Calculated properties

WC predicts that MgFeIrSn in F-43m has a magnetic moment of 0.12 μB per atom.
B3PW91 gives rhombohedral GdInSe₂ in R3̄m, #166 a magnetic moment of 1.75 μB per atom.